Simulation summary

LiSrOF (Pnma)
functional: r2SCAN
V/N: 13.0 Å³ per atom

ZnGa4SnSi3O15 (P21/m)
functional: HSE06
V/N: 12.4 Å³ per atom

CaTi2O5 (Pnma)
functional: HSE06
V/N: 12.0 Å³ per atom

TiSn2O6 (Pbcn, no. 60), (310) surface
functional: r2SCAN
surface energy: 1.37 J/m²

TaW3B4 (Pmm2), (001) surface
functional: r2SCAN
surface energy: 2.82 J/m²

Li2BeS2 (Ibam)
functional: r2SCAN
magnetic moment per atom: 0.00 Bohr magnetons per atom

Ba6Mo5O20(AsO4) (P-1, no. 2)
functional: HSE06
calculated bandgap: 1.92 eV

CeNi2Zn3 (P6/mmm, no. 191)
functional: r2SCAN
V/N: 15.6 Å³ per atom

BaPd2Bi2 (P21/m), slab: large
functional: r2SCAN
remark: −0.41 eV on another face
r²SCAN adsorption energy of H: 0.02 eV

NbN (Fm-3m)
functional: r2SCAN
formation energy per atom: -1.11 eV/atom
measured: NbN (phase not stated): formation enthalpy -56.2 kcal/mol, or -1.22 eV/atom (298 K)

CsCuAl2Te4 (Ima2, no. 46), (001) surface
functional: r2SCAN+rVV10
surface energy: 0.30 J/m²

RuRhZn6 (Fm-3m, no. 225)
functional: r2SCAN
shear elastic modulus: 59 GPa
Young's modulus of elasticity: 158 GPa

CaYGa4 (P6/mmm, no. 191)
functional: r2SCAN
bulk elastic modulus: 65 GPa

RhSb (Pnma, no. 62), H_i center
functional: r2SCAN
M_tot(host cell + one H atom) − M_tot(host cell): 0.00 Bohr magnetons

inverse spinel cobalt gallate (Imma, no. 74)
functional: HSE06
V/N: 10.2 Å³ per atom

BaMg8Zn7Si16P32 (P-4)
functional: LAK
V/N: 20.7 Å³ per atom

In4Al2S9 (Cmc21, no. 36), (010) surface, against: water
functional: band alignment (HSE06, as a correction to r2SCAN+rVV10)
energy difference EC − E(H⁺/H₂) at pH 7 (HSE06, vacuum scale): -0.59 eV
E(O₂/H₂O) − EV (HSE06, pH 7): 2.02 eV
limiting margin by which the HSE06 band edges straddle the water redox potentials at pH 7: -0.59 eV

In5Ga2N7 (P21)
functional: a fit to the RPA's screening (on r2SCAN's bands)
reciprocal screening length: 1.33 Å⁻¹

BaSc8As4Se6 (P21/m)
functional: r2SCAN
bulk elastic modulus: 66 GPa

Li3Au2Ge2 (R-3m, no. 166)
functional: r2SCAN
shear elastic modulus: 31 GPa
Young's modulus of elasticity: 79 GPa

TlBaCaY(C2O4)4·8H2O (C2, no. 5)
functional: r2SCAN+rVV10
calculated bandgap: 3.48 eV

ZnSc3InGa4TiO15 (P21, no. 4)
functional: r2SCAN
formation energy per atom: -2.68 eV/atom

ScPt7 (I4/mmm, no. 139)
functional: r2SCAN
bulk elastic modulus: 239 GPa

Ti7WN8 (Fm-3m, no. 225), (100) surface, slab: large
functional: RPBE
adsorption energy of atomic oxygen at the GGA-RPBE level: -1.00 eV

Cs2Rb2CaIn2As4 (Pccm, no. 49)
functional: r2SCAN+rVV10
bulk elastic modulus: 18 GPa

hexagonal YGaO3 (P63cm, no. 185)
functional: r2SCAN
D_calc: 5.58 g/cm³
E_hull (compound itself excluded from the hull): 38 meV atom⁻¹
energy of cohesion: 6.09 eV/atom

CsBeSiH5 (C2/m, no. 12)
functional: r2SCAN
V/N: 18.1 Å³ per atom

LaMoN3 (R-3c, no. 167)
functional: r2SCAN
D_calc: 7.28 g/cm³
energy of cohesion: 5.81 eV/atom
electronic density of states at the Fermi level N(EF): 0.232 per eV per atom

ScGeS (P4/nmm, no. 129)
functional: r2SCAN
D_calc: 4.56 g/cm³
E_hull (compound itself excluded from the hull): 138 meV atom⁻¹
energy of cohesion: 4.94 eV/atom
electronic density of states at the Fermi level N(EF): 0.32 per eV per atom

barium bromide (P-3m1, no. 164)
functional: HSE06
calculated minimum vertical gap between the valence and conduction bands: 5.45 eV
calculated E_gap with SO coupling: 5.35 eV

Li25Zr12CN23 (Cm, no. 8)
functional: r2SCAN
bulk elastic modulus: 140 GPa

tricalcium tungstate (R3, no. 146)
functional: r2SCAN+U
shear elastic modulus: 58 GPa
Young's modulus of elasticity: 151 GPa